Computed values

Calculations on a neutral Cu vacancy (5-fold site) in SrCu2Sb2 (P4/nmm) (30-atom cell) with DFT (PBE) yield a density of states within about 0.4 eV of the Fermi level of 0.309 states/eV per atom. With DFT-LDA, we obtain for Ta2Ga3Ag3 (P-4m2) a density of states within about 0.4 eV of the Fermi level of 0.735 states/eV per atom. Calculations on a Ti_{Hf} center in orthorhombic HfZr3CN3 (Amm2, orthorhombic) (1 out of 4) with DFT (PBEsol) yield a density of states within about 0.4 eV of the Fermi level of 0.287 states/eV per atom. Calculations on Pd3PtSe8 (R-3) with DFT (PBE) yield a density of states within about 0.4 eV of the Fermi level of 0.571 states/eV per atom.